DFT results

B2 AgZn by PBE (remark: doubtful: it includes the strain energy of another functional's geometry) -> energy relative to the P4/mmm structure 0.41 meV/atom
orthorhombic WMo3Ir2Pt2 (space group Pmm2, #25), under uniaxial strain of +1.2% in the [010] direction by PBEsol -> density of states within about 0.2 eV of the Fermi level 0.529 states/eV per atom, energy relative to the unstrained cell 3.378 meV/atom, uniaxial stress, positive in tension 5.835 GPa
CuAu-ordered GaAlN2 (space group P-4m2), -1.5% biaxial strain in the (110) plane by HSE06 -> calculated band gap 4.25 eV
orthorhombic Cd2SSe (space group I2_12_12_1, #24), biaxially strained by +1% in the (001) plane by LDA -> hole mass (harmonic mean over directions) 0.141 m_e